Within HSE06 ΔSCF on r²SCAN geometries, an O atom (of a hydroxyl; neighbours Zn at 1.88 Å (which has 4 O), Zn at 1.97 Å (5 O); H at 0.972 Å; 0.97 Å from the defect) at interstitial H (charge +1; as a hydroxyl; nearest metals Zn at 2.3 Å, Zn at 2.5 Å, Zn at 2.8 Å, Ga at 3.1 Å and Zn at 3.1 Å) in amorphous In-Ga-Zn-O (In:Ga:Zn = 3:1:2) (remark: a learned potential made the glass; without the cell's charged background, about 0.2 eV higher per unit of positive charge) is found to have a core-electron binding energy shift ΔCEBE of O 1s from the O mean in the defect-free film of 1.38 eV.

Within r²SCAN ΔSCF on HSE06 geometries, an O atom (bonded to 1 Zn at 1.96 Å, 2 In at 2.10 to 2.16 Å and 1 Ga at 2.14 Å; 5.0 Å from the defect's centre; 6.8 Å into the amorphous In3GaZn2O8 from the interface) at an O vacancy (charge +2; 6.8 Å into the amorphous In3GaZn2O8 from the interface) in a stack of a-Al₂O₃/a-In₃GaZn₂O₈ stack (remark: atoms' shifts narrowly missed their lab check; one small model of the interface; includes a wider rearrangement of the stack; an unsure alignment) is found to have an E_B(O 1s, with defect) − E_B(O 1s, same atom without defect) of 1.15 eV.

Within LAK ΔSCF on r²SCAN geometries, an O atom (neighbours Ga at 1.81 Å (which has 4 O), Ga at 1.90 Å (4 O), In at 2.13 Å (6 O); 3.4 Å from the defect) at an O vacancy (charge 0; the missing O was bonded to 1 In and 2 Ga; nearest metals In at 1.5 Å, Ga at 1.9 Å, In at 3.2 Å, Ga at 3.2 Å and Ga at 3.4 Å) in amorphous indium gallium oxide with an atomic In:Ga ratio of 2:1 (remark: not checked against measurements; a learned potential made the glass; includes a lasting rearrangement of the glass) is found to have a core-electron binding energy shift ΔCEBE of O 1s from the O mean in the defect-free film of 0.30 eV.

An O atom (bonded to 1 H at 0.97 Å and 3 Hf at 2.27 to 2.39 Å; bonded to the added H; 2.3 Å into the amorphous HfO2 from the interface) at an O vacancy with added 2 H (charge +4; 0.3 Å into the amorphous HfO2 from the interface) in a stack of a-HfO₂/a-SiO₂ stack was studied in HSE06 ΔSCF (remark: atoms' shifts narrowly missed their lab check; one small model of the interface; includes a wider rearrangement of the stack; an unsure alignment; the passivant doesn't stay bonded at the defect), where its E_B − ⟨E_B⟩ for O 1s (average taken inside the amorphous HfO₂ without the defect) equals 2.93 eV.

Within PBEsol ΔSCF on r²SCAN+rVV10 geometries, an O atom (bonded to C, and to Hf of the surface) of intact adsorbed Mo(CO)6 on clean monoclinic HfO₂(001) surface (surface coverage 0.95 nm⁻²) (remark: not checked against measurements; the surface is metastable, as it has a lower form; a bond of the surface opens) is found to have a core-level O 1s binding-energy shift relative to O bonded to C in gaseous hexacarbonylmolybdenum of -1.23 eV.

Within LAK ΔSCF on r²SCAN geometries, an O atom (neighbours Zn at 1.84 Å (which has 4 O), Zn at 1.98 Å (4 O), Zn at 1.99 Å (4 O), Zn at 2.09 Å (4 O)) in amorphous gallium zinc oxide with an atomic Ga:Zn ratio of 1:5 (pristine, quenched model 5) (remark: not checked against measurements; a learned potential made the glass) is found to have a core-electron binding energy shift ΔCEBE of O 1s from the O mean in the defect-free film of -0.14 eV.

Within PBEsol ΔSCF on r²SCAN+rVV10 geometries, an O atom (in C9H21O3Ti; bonded to C and Ti, and to Zr of the surface; one of 2 alike) of reacted Ti(OiPr)4 (split into C9H21O3Ti (on O and Zr) and C3H7O (on Zr)) on clean monoclinic ZrO₂(-111) surface (surface coverage 0.56 nm⁻²) (remark: not checked against measurements; other products may be lower) is found to have a core-level O 1s binding-energy shift relative to O bonded to C and Ti in gaseous Ti(OiPr)4 of 0.37 eV.

An O atom (neighbours Ga at 1.88 Å (which has 4 O), Ga at 1.88 Å (4 O), Ga at 1.89 Å (4 O); 2.84 Å from the defect) at an O vacancy holding one H (charge +1; as H on metal; the missing O was bonded to 1 Ga and 3 Zn; nearest metals Zn at 2.0 Å, Zn at 2.0 Å, Ga at 2.1 Å, Zn at 2.1 Å and Ga at 3.2 Å) in amorphous gallium zinc oxide with an atomic Ga:Zn ratio of 1:1 was studied in LAK ΔSCF on r²SCAN geometries (remark: not checked against measurements; a learned potential made the glass; without the cell's charged background, about 0.2 eV higher per unit of positive charge), where its core-electron binding energy shift ΔCEBE of O 1s from the O mean in the defect-free film equals 0.56 eV.

Within r²SCAN ΔSCF on HSE06 geometries, an O atom (bonded to 1 H at 0.97 Å, 1 Ga at 1.83 Å and 1 In at 2.23 Å; bonded to the added H; 2.0 Å into the amorphous InGaZnO4 from the interface) at an O vacancy with added H (charge +3; 2.4 Å into the amorphous InGaZnO4 from the interface) in a stack of amorphous SiO2 on amorphous InGaZnO4 (model 2) (remark: atoms' shifts narrowly missed their lab check; one small model of the interface; includes a wider rearrangement of the stack; an unsure alignment; atoms move off their sites; the passivant doesn't stay bonded at the defect) is found to have an E_B(O 1s, with defect) − E_B(O 1s, same atom without defect) of 1.93 eV.

Within LAK ΔSCF on r²SCAN geometries, an O atom (neighbours Ga at 1.91 Å (which has 5 O), Ga at 2.02 Å (4 O), In at 2.32 Å (6 O), In at 2.35 Å (6 O); 1.75 Å from the defect) at an O vacancy (charge +2; the missing O was bonded to 3 Ga; nearest metals Ga at 1.6 Å, Ga at 2.3 Å, Ga at 3.0 Å, Ga at 3.2 Å and Ga at 3.3 Å) in amorphous In-Ga-Zn oxide (In:Ga:Zn = 1:4:1) (remark: not checked against measurements; a learned potential made the glass; includes a lasting rearrangement of the glass; without the cell's charged background, about 0.2 eV higher per unit of positive charge) is found to have a core-electron binding energy shift ΔCEBE of O 1s from the O mean in the defect-free film of 0.08 eV.

Within LAK ΔSCF on r²SCAN geometries, an O atom (of a hydroxyl; neighbours Zn at 2.09 Å (which has 4 O), In at 2.16 Å (6 O), In at 2.32 Å (5 O); H at 0.995 Å; 1.0 Å from the defect) at interstitial H (charge +1; as a hydroxyl; nearest metals Zn at 2.5 Å, Zn at 2.5 Å, In at 2.7 Å, In at 2.7 Å and In at 2.7 Å) in amorphous In-Ga-Zn-O (In:Ga:Zn = 1:1:2) (remark: a learned potential made the glass; includes a lasting rearrangement of the glass; without the cell's charged background, about 0.2 eV higher per unit of positive charge) is found to have a core-electron binding energy shift ΔCEBE of O 1s from the O mean in the defect-free film of 1.27 eV.

An O atom (in CHO; bonded to C, and to Ge of the surface) of reacted CO (turned into CHO2 (with OH from the slab, on Ge)) on Ge(100)-(2×1) with every dimer capped by one OH and one H, the OH groups aligned on one side of the row (surface coverage 0.78 nm⁻²) was studied in PBEsol ΔSCF on r²SCAN+rVV10 geometries (remark: not checked against measurements; other products may be lower), where its O 1s binding energy shift relative to O bonded to C in gas-phase CO equals -5.61 eV.

Lanthanum-site zirconium neighboring a lanthanum vacancy in A-La₂O₃ (charge -2, atom: O with 1 Zr at 2.08 Å and 3 La at 2.48 to 2.92 Å, 2.1 Å from the defect) was studied in HSE06 ΔSCF on r²SCAN geometries (remark: such values missed their lab check), where its O 1s BE shift referenced to the same crystallographic site in the pristine host equals -0.05 eV and its O 1s core-level shift with respect to the site-averaged pristine bulk value equals -0.31 eV.

Within HSE06 ΔSCF, an O atom (bonded to 3 Al at 1.85 to 1.96 Å; 2.8 Å from the defect's centre; 6.0 Å into the amorphous Al2O3 from the interface) at an O vacancy (charge 0; 3.8 Å into the amorphous Al2O3 from the interface) in a stack of (001)Si/Al₂O₃ structure (remark: atoms' shifts narrowly missed their lab check; one small model of the interface; includes a wider rearrangement of the stack) is found to have an E_B(O 1s, with defect) − E_B(O 1s, same atom without defect) of 0.46 eV.

An O atom (in C5CrO5; bonded to C; 2.4 Å above the adsorbate-free surface's top heavy atom; one of 4 alike) of the adsorbed product of the step Cr(CO)6 → Cr(CO)5* + CO on β-Si₃N₄(0001) slab terminated by 6.0 NH₂ and 6.0 NH per square nanometer of surface (surface coverage 0.67 nm⁻²) was studied in r²SCAN ΔSCF on r²SCAN+rVV10 geometries (remark: not checked against measurements; the product may have lower forms; less sure, as electrons probably drifted into a level that the hole pulls down), where its O 1s binding energy shift relative to O bonded to C in gas-phase Cr(CO)₆ equals -2.63 eV and its final-state term of ΔBE(O 1s) vs. gas-phase Cr(CO)₆ (reference O bonded to C) equals -1.01 eV.

Within r²SCAN ΔSCF on r²SCAN+rVV10 geometries, an O atom (in CH3O3S; bonded to S, and to Cu of the surface) of reacted MeSO3H (split into CH3O3S (on Cu) and H (on O)) on clean (111)-oriented Cu₂O surface (surface coverage 0.81 nm⁻²) (remark: not checked against measurements; another termination may be more stable; the surface is metastable, as it has a lower form; includes a rearrangement of the slab; other products may be lower) is found to have an O 1s binding energy minus that of O bonded to S in gaseous CH3SO3H of -1.33 eV, an initial-state part of the O 1s shift (relative to O bonded to S in gaseous MeSO3H) of 0.84 eV and a final-state (screening) part of the O 1s shift (relative to O bonded to S in gaseous MeSO3H) of -2.17 eV.